| crystal | space group | system | theory | result |
|---|---|---|---|---|
| RhCu | #51 | +2.4% axial strain along [010] at fixed cross-section | DFT-PBEsol | magnetic moment 0.38 μ_B/atom |
| YLu3V4O16 | C222 | - | PBE+U | average volume per atom 13.2 A^3/atom |
| ordered Si0.5Ge0.5 | #166 | uniaxial strain ∥ [0001]: +1% | DFT (LDA) | average volume per atom 21.1 A^3/atom |
| NaSbF6 | Fm-3m | +0.8% uniaxial strain along [110] | DFT-PBEsol | static relative permittivity 3.5 |